DFT results

[r2SCAN+rVV10] SrAu2SiTe4 (No. 23): E_above_hull = 60 meV per atom, atomisation energy per atom = 3.56 eV/atom, ρ = 6.80 g/cm³, formation energy with SOC = -0.492 eV/atom
[r2SCAN+rVV10] CsGaTe2 (No. 15): E_above_hull = 0.0 meV per atom, atomisation energy per atom = 3.10 eV/atom, ρ = 4.88 g/cm³, formation energy with SOC = -0.890 eV/atom